DFT results

Task: estimate the DFT-PBEsol result for a (100)-oriented surface of CoTa<sub>5</sub> (C2/m) (4.8 Å slab).
Answer: net moment 0.25 μB/atom

Task: estimate the DFT-r2SCAN result for a (10-11)-oriented surface of Fe<sub>6</sub>YSi<sub>6</sub> (P6/mmm) (7.4 Å slab).
Answer: density of states within about 0.2 eV of the Fermi level 0.514 states/eV per atom, spin polarisation near the Fermi level -12.88 % and largest spin moment on one atom 2.656 μB

Q: What does DFT-PBEsol give for Se replacing S (next to 1 Mo and 2 W) in a sheet of MoWS<sub>2</sub>Te<sub>2</sub> (1/12 substitution)?
A: The substitution energy is 0.31 eV.

Q: What does DFT-r2SCAN give for a neutral C monovacancy in CrRbC<sub>2</sub>O<sub>6</sub> (R-3) (supercell of 40 atoms)?
A: The computed widest gap near the Fermi level is 1.117 eV and the computed gap between filled and empty levels is 0.077 eV.